Calculated properties

LiCa5Zn5Sn (Imm2) / rVV10 (remark: doubtful: it includes the strain energy of another functional's geometry) / E_mix (ref. Ca6Zn5Sn and Li6Zn5Sn, both Immm): 27.94 meV per atom